First-principles data

1. indium zinc oxide (amorphous, 1 In per 5 Zn), metal atom (of those within 4 Å) whose 1s level changes most at an O vacancy (charge +2): LAK ΔSCF on r²SCAN geometries (remark: not checked against measurements; a learned potential made the glass; some sites aren't minima in HSE06; some sites include a lasting rearrangement of the glass) 1σ scatter in ΔE<sub>B</sub>(Zn 2p) over 24 sites where the atom is Zn 0.31 eV
2. second transition state in the aqueous cleavage of the Ge-N bond of GeF3-NHGe(OH)3 (a cluster model of the oxidised surface of a nitride of Ge) by HF2⁻, 3 further explicit waters, etchant at 1 mol/L, associative path; at this point: 3 H transfers: ωB97M-V/SMD//B3LYP-D4 Ge(central)–N(leaving) Wiberg index 0.82, partial charge on the central Ge from IAO population analysis 1.82 e, leaving N atom charge (IAO) -1.10 e
3. antipolar orthorhombic Pbca HfO<sub>2</sub> with an indium cation fraction of 6.25% and a compensating oxygen-vacancy concentration of 1.56% of O sites, lattice-matched to the polar phase's (111) plane under -2% biaxial strain, own minimum-energy orientation, cation disorder from a single Hf<sub>30</sub>In<sub>2</sub>O<sub>63</sub> SQS: DFT (LDA) (remark: not checked against measurements) calculated E<sub>g</sub> (counting any defect levels) 3.53 eV
4. O vacancy decorated with 2 H atoms near the amorphous HfO<sub>2</sub>/amorphous SiO<sub>2</sub> interface, 2.7 angstroms inside the HfO<sub>2</sub> (amorphous) from interface 1: hybrid DFT (HSE06) (remark: one site in one model; not checked against measurements) binding energy of 2 H relative to free atoms (positive = bound), in charge state +1 before and after 4.19 eV, binding energy of 2 H relative to free atoms (positive = bound), in charge state 0 before and after 5.85 eV, passivation energy gain relative to 2 free H atoms (positive = bound), for the Fermi level at E<sub>C</sub> in a-HfO<sub>2</sub> 7.25 eV
5. adatom of Ni on free-standing puckered monolayer GeSe: r²SCAN+rVV10 (remark: the same atoms are lower as another defect; not checked against measurements) E^f[D^0] with fcc Ni as the Ni reservoir 1.29 eV
6. clean Ru(0001), one impact of a neutral 25 eV Ar atom, projectile launched perpendicular to the surface, aimed to miss top-layer ruthenium by 0.77 Å and ruthenium 2.0 Å deep by 1.30 Å, 0 K substrate, depths taken from the highest host atom, negative above it: r²SCAN molecular dynamics (remark: one trajectory, not a mean) ΔE<sub>pot</sub> at 37.7 fs 7.72 eV, ΔE<sub>pot</sub> at 48.3 fs 9.73 eV, ΔE<sub>pot</sub> at 67 fs 6.58 eV, ΔE<sub>pot</sub> at 75.8 fs 7.87 eV, ΔE<sub>pot</sub> at 84.5 fs 8.78 eV, ΔE<sub>pot</sub> at 102 fs 9.32 eV
7. C (Fd-3m), Be on C's site next to O on C's site, charge -1, spin 1/2, about Cs symmetry, nucleus: O with 2 C at 1.45 Å and 1 Be at 1.62 Å, part of the defect, 2.07 Å from the atom with the most spin: hybrid DFT (HSE06) (remark: the sign means little, as η is near 1) ¹⁷O quadrupole coupling constant -11.1 MHz, asymmetry parameter η 0.94
8. cobalt monosilicide (P2<sub>1</sub>3), freestanding 0.62-nm-thick (110)-oriented thin film, 12-layer slab, both surfaces Si-terminated, cut 0.58 Å above the underlying Co/Si layer, 3.7 H atoms/nm² ordered on the upper surface only, T = 300 K, transport along [001], atomic-sphere projection: DFT (r2SCAN) (remark: magnetic here, unlike the bulk, perhaps spuriously; functionals differ widely on its moments) proportion of the total ballistic conductance G<sub>bal</sub> in atomic plane 12 from the top (a plane of silicon) 3.4 %
9. Pmc21 MgZnO<sub>2</sub> doped with 2.6×10^21 cm^-3 Ga on Zn sites (12.5% substitution), atomically ordered alloy, neutral dopants on a regular lattice, r2SCAN cell of the dopant-free crystal, SOC off: TASK on r²SCAN geometries (remark: the same calculation in HSE06 missed its lab check) Burstein–Moss shift of the undoped host at the same electron concentration in the rigid-band approximation 1.508 eV, rigid-band electron optical effective mass of the undoped host at equal carrier density 0.599 m0, bare plasma frequency ω<sub>p</sub> of the pristine host under rigid-band n-type doping to the same carrier density 2.47 eV
10. B_Si in the vicinity of the SiO<sub>2</sub>/Si<sub>3</sub>N<sub>4</sub> heterointerface, mixed N/O coordination (1 N, 3 O), 0.8 Å inside a-SiO<sub>2</sub> from interface 2: HISS (remark: one site in one model; the same calculation in HSE06 missed its lab check) (0/-1) charge transition level above the VBM of amorphous Si<sub>3</sub>N<sub>4</sub> 0.78 eV
11. quartz (silicon dioxide) (P3<sub>2</sub>21), (Zr<sub>Si</sub>–F<sub>O</sub>) defect complex, charge 0, spin 1/2, about C1 symmetry, nucleus: Si with 4 O at 1.61 to 1.62 Å, 4.83 Å from the atom with the most spin: hybrid DFT (HSE06) (remark: this charge is never the stable one; the isotropic part lacks core polarization) eigenvalue of A(²⁹Si) closest to zero -35.8 MHz, intermediate-magnitude principal value of the ²⁹Si hyperfine tensor -35.8 MHz, ²⁹Si HF tensor principal value A<sub>ii</sub> (largest in magnitude) -41.6 MHz
12. indium zinc oxide (amorphous, 1 In per 2 Zn), In atom (bonded to 6 O; to 5 O without the defect; 3.85 Å from the defect) at interstitial H (charge -1; as a hydroxyl; nearest metals Zn at 2.4 Å, Zn at 2.4 Å, Zn at 2.4 Å, Zn at 2.4 Å and In at 2.5 Å): DFT (r2SCAN) (remark: such values missed their lab check, which had only other elements; a learned potential made the glass; it may ionize in a larger cell; metals trap two of the electrons, and in HSE06 such forms are almost never as stable as charge +1) ¹¹⁵In quadrupole coupling C_Q (eQV_zz/h) -167 MHz, electric field gradient asymmetry parameter 0.85
13. cation-deficient wurtzite Zn<sub>0.67</sub>Mg<sub>0.33</sub>O with 2.08% of cation sites vacant to compensate Ce on 2.08% of cation sites, stress-free, Zn<sub>30</sub>Mg<sub>16</sub>CeO<sub>48</sub> SQS supercell, one configuration: r²SCAN+rVV10 average effective coordination number of Ce 4.4
14. CrF<sub>3</sub>(01-12) slab at its fivefold-coordinated site, reaction Cr* + F* + Sn(acac)2(g) → Cr(acac)* + SnF(acac)(g) at a top Cr atom (originally bonded to 5 F), periodic surface cell, 1.27 nm² in area: RPBE//r²SCAN+rVV10 (remark: not checked against measurements) reaction energy of ligand uptake -0.61 eV
15. amorphous indium gallium zinc oxide with an atomic ratio of In:Ga:Zn = 2:1:2, O atom (of a hydroxyl; neighbours Zn at 2.07 Å (which has 4 O), In at 2.13 Å (6 O), In at 2.19 Å (5 O); H at 0.998 Å; 1.0 Å from the defect) at interstitial H (charge +1; as a hydroxyl; nearest metals Zn at 2.4 Å, Zn at 2.4 Å, In at 2.5 Å, In at 2.6 Å and Ga at 2.7 Å), convolved with a 1 eV broadening function, energies calibrated on the observed peak of ZnO: r²SCAN with half a core hole (remark: not checked against measurements; a learned potential made the glass) oxygen K-edge photoabsorption cross section at peak 1 of 3 0.76 Mb, O K-edge absorption cross section at the 2nd of 3 peaks 0.86 Mb, σ<sub>peak</sub> (O K-edge XAS, peak 3 of 3) 1.50 Mb
16. amorphous indium gallium zinc oxide with an atomic ratio of In:Ga:Zn = 2:2:1, In atom (bonded to 5 O; 3.69 Å from the defect) at interstitial H (charge +1; as a hydroxyl; nearest metals In at 2.7 Å, Zn at 2.9 Å, In at 3.0 Å, Zn at 3.0 Å and In at 3.0 Å): LAK on r²SCAN geometries (remark: such values missed their lab check, which had only other elements; a learned potential made the glass; includes a lasting rearrangement of the glass) ¹¹⁵In quadrupole coupling C_Q (eQV_zz/h) -112 MHz